Computed values

HSE06 on r2SCAN+rVV10 geometries run on unsupported (100) nanosheet comprising 6 cationic layers of orthorhombic Pbcn-HfO₂, ε∥ = -3% (biaxial), both faces clean, (hkl) in the 4.9 × 5.7 × 5.2 Å setting (remark: not checked against measurements; the film left that phase as it relaxed, and what it became depends on the search) finished: slab excess energy over the equally strained bulk, divided by the combined area of both faces = 1.603 J m⁻², E − E_bulk(monoclinic P21/c, unstrained) = 580.6 meV per cation, absolute electrostatic potential energy difference between the vacuum regions on either side of the slab = 0.00 eV
r2SCAN on r2SCAN+rVV10 geometries run on t-ZrO₂ (001) slab in vacuum (P42/nmc, 8 cation layers), indexed using lattice constants 3.6 × 3.6 × 5.2 Å, uncoated, variable-cell relaxation in plane, as-cut area basis (remark: not checked against measurements; the film left that phase as it relaxed, and what it became depends on the search) finished: slab energy in excess of the bulk crystal divided by the total area of both surfaces = 1.032 J m⁻², ΔE vs. bulk monoclinic (P21/c) = 287.8 meV per cation, absolute electrostatic potential energy difference between the vacuum regions on either side of the slab = 0.00 eV
one-shot HSE06 on r2SCAN+rVV10 orbitals and geometries run on t-Hf₀.₅Zr₀.₅O₂ (100) slab in vacuum (P42/nmc, 8 cation layers), Miller indices referred to a 3.6 × 3.6 × 5.2 Å cell, alternating Hf and Zr planes, under +1.5% biaxial strain, clean surfaces (remark: not checked against measurements; the film left that phase as it relaxed, and what it became depends on the search) finished: slab excess energy over the equally strained bulk, divided by the combined area of both faces = 1.169 J m⁻², E − E_bulk(monoclinic P21/c, unstrained) = 485.9 meV per cation